bilayer of α-In2Se3-type In2Te3 (fourfold side down) in AbBcA CbBaC stacking, sites lettered from the bottom, anions in capitals by optB86b-vdW (remark: not checked against measurements; rough, as the gap is nearly or fully closed; a layer's own planes slip at some shifts, so it may keep its form only by symmetry; sensitive to the choice of valence shells) -> stacking energy relative to AbBcA BaAcB -4.12 meV per unit cell, vertical separation between the closest atomic planes of neighboring layers 3.106 Å